Al₉Fe₂Ba (space group P6/mmm), neutral vacancy on the Al sublattice (V_{Al}) (10-fold site), vs. pure elements, 24 atoms/cell by r2SCAN → formation enthalpy 2.12 eV
Ga₇P₃As₄ (space group Imm2), neutral vacancy on the As sublattice (V_{As}) (site 2 of 4), vs. pure elements, 28 atoms/cell by PBEsol → formation enthalpy 2.90 eV
Al₄Ag₃ (space group R3), neutral Al on the Ag site (Al_{Ag}), Al-rich limit, 28-atom supercell by r2SCAN → formation enthalpy 0.11 eV
AlZn₃Y₄ (space group Pmmm), neutral vacancy on the Y sublattice (V_{Y}) (next to 2 Al and 6 Zn), vs. pure elements, 32 atoms/cell by LDA (remark: doubtful: it includes the strain energy of another functional's geometry) → formation enthalpy 2.20 eV
Pt₄HfS₂Se₈ (space group P3̄m1), neutral Li interstitial (Liᵢ), vs. pure elements, 45 atoms/cell by optB88-vdW (remark: doubtful: it includes the strain energy of another functional's geometry) → formation enthalpy -1.42 eV
GaIn₆P₄As₃ (space group Cm), neutral As on the In site (As_{In}) (site 5 of 6), vs. pure elements, 42 atoms/cell by r2SCAN+D3(BJ) (remark: doubtful: it includes the strain energy of another functional's geometry) → formation enthalpy 2.14 eV
AlMoSr₄O₈ (space group Cmmm), neutral vacancy on the Sr sublattice (V_{Sr}) (site 1 of 2), vs. pure elements, 28 atoms/cell by PBEsol → formation enthalpy 3.90 eV
Sc₈C₅ (space group C2/m), neutral vacancy on the C sublattice (V_{C}) (site 2 of 3), Sc-rich limit, 26-atom supercell by r2SCAN → formation enthalpy 0.36 eV
AgRb₂Br₃Cl (space group Amm2), neutral vacancy on the Rb sublattice (V_{Rb}), vs. pure elements, 28 atoms/cell by HSE06 (remark: doubtful: it includes the strain energy of another functional's geometry) → formation enthalpy 4.15 eV
GaBPSb (space group Cm), neutral vacancy on the Sb sublattice (V_{Sb}) (site 2 of 3), vs. pure elements, 24 atoms/cell by r2SCAN+SOC (remark: doubtful: it includes the strain energy of another functional's geometry) → formation enthalpy 1.76 eV
Cu₄KS₃ (space group P4/mmm), neutral vacancy on the K sublattice (V_{K}), vs. pure elements, 32 atoms/cell by PET-MAD-S 1.6 (machine-learned potential) → formation enthalpy 2.64 eV
CuFe₂Sc₅ (space group Fmmm), neutral vacancy on the Fe sublattice (V_{Fe}), vs. pure elements, 32 atoms/cell by HSE06 (remark: doubtful: it includes the strain energy of another functional's geometry) → formation enthalpy -1.53 eV